Simulation summary

- cubic In2O3, Ni interstitial (Ni(i)), charge +2, 2 unpaired electrons: DFT-HSE06 Ni–In distance (2nd to 4th nearest In atoms) 2.64 angstrom, bond-stretching force constant between nickel and each of its 2nd to 4th closest indium atoms 5.5 eV/Å²